First-principles data

Compound  Functional  Remark  n-type SBH [eV]  p-type SBH [eV]
Fm-3m Ag(111) on Pm-3m TlCl(110)  r2SCAN+rVV10 with HSE06 band edges  this method failed a lab check: a barrier's change between two metals on one substrate  0.198  2.07